Simulation summary

AlZn2Pd5 in #139 / PET-OMat-S (machine-learned potential) / elastic modulus C44 77.91 GPa / Voigt-Reuss-Hill Poisson ratio ν_VRH 0.351 / isotropic aggregate VP 4.698 km s⁻¹ / isotropic aggregate VS 2.250 km s⁻¹ / θD^el 307.6 K